Computed values

## MnAu3Zn2 (P4/mmm)
r2SCAN meta-GGA results
reflectivity (450 nm): 59 %
reflectivity (550 nm): 65 %
reflectivity (633 nm): 72 %
reflectivity (650 nm): 74 %

## Ag2CuAlTe4 (I-4)
r2SCAN+rVV10 results
reflectivity (450 nm): 17 %
reflectivity (550 nm): 6 %
reflectivity (633 nm): 7 %
reflectivity (650 nm): 13 %

## RhAl5 (Pmma)
r2SCAN meta-GGA results
reflectivity (450 nm): 71 %
reflectivity (550 nm): 70 %
reflectivity (633 nm): 68 %
reflectivity (650 nm): 67 %

## La4CuAu3 (Pmm2)
r2SCAN meta-GGA results
reflectivity (450 nm): 41 %
reflectivity (550 nm): 60 %
reflectivity (633 nm): 65 %
reflectivity (650 nm): 65 %

## Ni2Ta9Se6 (P-62m)
r2SCAN meta-GGA results
reflectivity (450 nm): 41 %
reflectivity (550 nm): 43 %
reflectivity (633 nm): 43 %
reflectivity (650 nm): 45 %

## MgZr2Rh2 (P4/mbm)
r2SCAN meta-GGA results
reflectivity (450 nm): 46 %
reflectivity (550 nm): 52 %
reflectivity (633 nm): 46 %
reflectivity (650 nm): 46 %

## VMn2CoIr2Ga2 (P-4m2)
r2SCAN meta-GGA results
reflectivity (450 nm): 53 %
reflectivity (550 nm): 48 %
reflectivity (633 nm): 48 %
reflectivity (650 nm): 48 %

## Ba3Ta2N5F2 (I4/mmm)
r2SCAN meta-GGA results
reflectivity (450 nm): 25 %
reflectivity (550 nm): 26 %
reflectivity (633 nm): 22 %
reflectivity (650 nm): 22 %

## Pd9Al2Sn (P4/mmm)
r2SCAN meta-GGA results
reflectivity (450 nm): 62 %
reflectivity (550 nm): 65 %
reflectivity (633 nm): 63 %
reflectivity (650 nm): 63 %

## La6P5S (C2/m)
r2SCAN+rVV10 results
reflectivity (450 nm): 28 %
reflectivity (550 nm): 30 %
reflectivity (633 nm): 31 %
reflectivity (650 nm): 31 %

## Pd12GaSb3 (P4/mmm)
r2SCAN meta-GGA results
reflectivity (450 nm): 63 %
reflectivity (550 nm): 66 %
reflectivity (633 nm): 64 %
reflectivity (650 nm): 64 %

## PdPtZn2 (P4/mmm)
r2SCAN meta-GGA results
reflectivity (450 nm): 50 %
reflectivity (550 nm): 57 %
reflectivity (633 nm): 60 %
reflectivity (650 nm): 61 %